First-principles data

1. SrCdO2 (R-3m): SevenNet-l3i5 (machine-learned potential) bulk modulus B 93 GPa
2. Y$_{3}$Sc$_{2}$AlN$_{6}$ (C2/m, monoclinic): MACE-MPA-0 (machine-learned potential) bulk modulus B 182 GPa